compound  case  functional  remark  ground-state Bader charge of C [e]  net Bader charge of the core-ionized carbon atom, core-hole charge included [e]  core-hole-induced increase in the adsorbate's Bader electron count (overestimates CT)
amorphous HfO2 with 6.7 F per nm²  C atom (bonded to 3 H and Al, and to Hf of the surface) of intact adsorbed AlMe3, coverage 0.84 per nm²  r2SCAN on r2SCAN+rVV10 geometries  one small patch, and a learned potential made the glass; the surface is metastable, as it has a lower form  -0.78  -1.38  0.15
α-cristobalite SiO2(101) with 4.9 single silanols per nm²  C atom (in C7H9Mn; bonded to 2 H and 2 C) of the adsorbed product of the step O-H* + Mn(EtCp)2 → O-Mn(EtCp)* + EtCpH, coverage 0.61 per nm²  r2SCAN on r2SCAN+rVV10 geometries  the product may have lower forms  0.08  -1.06  0.07